| crystal | case | theory | remark | change in adsorption energy from the clean surface (positive if weaker) [eV] |
|---|---|---|---|---|
| Rh(CH2CHCH2)2 adsorbed on the Rh(111) surface precovered with 3.8 × 10^14 I atoms/cm² | periodic surface cell of 1.57 square nanometres | r²SCAN+rVV10//rev-vdW-DF2 | the same calculation in rev-vdW-DF2 missed its lab check on clean surfaces; the clean surface was searched harder than the layer; the slab's lower magnetic state isn't used; the clean surface's cell may differ in width | 0.69 |
| MoBr4 adsorbed on the Mo(110) surface precovered with 10.7 × 10^14 O atoms/cm² | periodic surface cell of 1.12 square nanometres | RPBE//rev-vdW-DF2 | the same calculation in rev-vdW-DF2 missed its lab check on clean surfaces; a bond is so stretched that an adsorbate may be little more than its pieces; the layer rearranges into a higher form than its reference, and a lower one may exist; it may split as it lands; an adsorbed state may be short-lived; the layer has a lower arrangement that the search missed | 3.60 |
| H2O2 on Ir(111) with 7.8 preadsorbed CO per nm² | periodic surface cell of 1.03 square nanometres | r²SCAN+rVV10//rev-vdW-DF2 | the same calculation in rev-vdW-DF2 missed its lab check on clean surfaces; it binds differently on the clean surface | 0.22 |
| SiH4* on Ni/Si-terminated NiSi(111) bearing 1.9 pre-adsorbed N,N′-dimethylacetamidinate (Me-amd) ligands per nm² | 1.54 nm² cell, Me-amd: N,N'-dimethylacetamidinate | RPBE//rev-vdW-DF2 | the same calculation in rev-vdW-DF2 missed its lab check on clean surfaces; an adsorbed state may be short-lived; the search may have missed a lower arrangement of the layer; the clean surface's cell may differ in width | -0.13 |
| CH3OH adsorbed on Ru(10-15) precovered with 1.2 dmpd per nm² | 1.69 nm² cell, dmpd: 2,4-dimethylpentadienyl | RPBE//rev-vdW-DF2 | the same calculation in rev-vdW-DF2 missed its lab check on clean surfaces; the clean surface's cell may differ in width | 0.08 |
| Ni(CO)4 adsorbed on Al/Ni-terminated NiAl(110) precovered with 3.2 CH3 per nm² | 0.94 nm² cell | r²SCAN+rVV10//rev-vdW-DF2 | the same calculation in rev-vdW-DF2 missed its lab check on clean surfaces; it may split as it lands | -0.16 |
| SiH2I* on Si-terminated CoSi2(111) at a preadsorbed EtCp coverage of 3.4 nm⁻² | periodic surface cell of 1.49 square nanometres | optB88-vdW//rev-vdW-DF2 | the same calculation in rev-vdW-DF2 missed its lab check on clean surfaces; the layer rearranges into a higher form than its reference, and a lower one may exist; the layer has a lower arrangement that the search missed; the clean surface's cell may differ in width | 0.23 |
| adsorbed CH3 on a CoSi(100) surface terminated by cobalt and silicon and already carrying 2.6 acetylacetonate ligands per square nanometer | 1.56 nm² cell, acac: acetylacetonate | rev-vdW-DF2 | this method missed its lab check on clean surfaces; the clean surface's cell may differ in width | 0.70 |
| Ti(N(CH3)2)2Cl2 adsorbed on Al-terminated Al3Ti(110) precovered with 8.6 Cl per nm² | periodic surface cell of 1.4 square nanometres | optB88-vdW//rev-vdW-DF2 | the same calculation in rev-vdW-DF2 missed its lab check on clean surfaces; the surface itself rearranges; may include a further rebuilding of the surface; the layer is metastable; it binds differently on the clean surface | 1.34 |
| AlCl3 adsorbed on Al-terminated RuAl(100) precovered with 1.9 dmbd per nm² | 1.61 nm² cell, dmbd: 2,3-dimethylbutadiene | optB88-vdW//rev-vdW-DF2 | the same calculation in rev-vdW-DF2 missed its lab check on clean surfaces; the clean surface's cell may differ in width | 0.00 |
| TaCl5 adsorbed on the Si-terminated TaSi2(10-12) surface precovered with 11.8 Si atoms/nm² | periodic surface cell of 1.53 square nanometres | r²SCAN+rVV10//rev-vdW-DF2 | the same calculation in rev-vdW-DF2 missed its lab check on clean surfaces; a ligand has nearly left the adsorbed molecule; the clean surface was searched harder than the layer | 0.48 |
| SiHI2 adsorbed on Ni-terminated δ-Ni2Si(100) (axes b < a < c) precovered with 2.9 PF3 per nm² | 1.05 nm² cell | optB88-vdW//rev-vdW-DF2 | the same calculation in rev-vdW-DF2 missed its lab check on clean surfaces; the layer rearranges into a higher form than its reference, and a lower one may exist; an adsorbed state may be short-lived | 0.27 |